Computed values

When a surface Ru atom (bonded to 9 Ru, and to O of the adsorbate; level with the adsorbate-free surface's top heavy atom; one of 2 alike) beside intact adsorbed hexafluoroacetylacetone (enol) on bare Ru(0001) (coverage 0.99 per nm²) is calculated with RPBE ΔSCF on r2SCAN+rVV10 geometries (remark: its lab check passed, but had no case like this), the core-level Ru 3d5/2 binding energy (from the Fermi level, calibrated to one measured line) is 279.73 eV and the core-level Ru 3d5/2 binding-energy shift (relative to the substrate's own line) is -0.27 eV.